Formula; Symmetry; Functional; Rigidity modulus [GPa]; Young's modulus [GPa]
cobalt nickel beryllium silicide (CoNiBeSi); R-3m; r²SCAN; 115.5; 294